trigonal Ga2PAs (P3m1), +2.4% biaxial strain in (0001), no Poisson relaxation; HSE06@PBE; computed energy gap: 1.26 eV; vs experiment: unstrained GaP0.5As0.5 (alloy, F-43m): band gap 2.05 eV
rhombohedral Nb2LiKO6 (R32), at a pressure of 6 GPa; PBE; volume per atom: 11.8 Å³ per atom
orthorhombic Al3GaAu2 (Pmmm), lattice parameters set to Cu2GaAl3 values; PBE+D3(BJ); mean density of states in a window of roughly ±0.2 eV centred on EF: 0.280 states/eV per atom
monoclinic ScB7N8 (Cm), under uniaxial strain of +2% in the [010] direction; LDA (remark: doubtful); hole eff. mass (directional harmonic avg.): 1.843 m_e
orthorhombic Sn3GeO8 (Pmmm), (001) biaxial strain, ε = -1%; PET-OMat-S (machine-learned potential); E(ε) − E(0): 3.918 meV/atom; mean in-plane stress σ∥ (positive = tensile): -5.330 GPa
LuAgV4O12 (P-1); PBEsol; lattice parameter a: 5.564 angstrom; lattice parameter b: 7.095 angstrom; lattice parameter c: 7.154 angstrom; D_calc: 4.278 g/cm3; average nearest-neighbor distance: 1.761 angstrom
trigonal GaInPAs (P3m1), under uniaxial strain of +0.75% in the [0001] direction; PBEsol; lattice parameter a: 4.062 angstrom; lattice parameter c: 6.755 angstrom; D_calc: 4.997 g/cm3; average nearest-neighbor distance: 2.436 angstrom; d_min(P–first shell): 2.370 angstrom; largest P–ligand distance in the first coordination shell: 2.520 angstrom
rhombohedral Mn2Bi2BaO8 (R-3); r2SCAN; largest local magnetic moment (spin contribution): 2.760 Bohr magnetons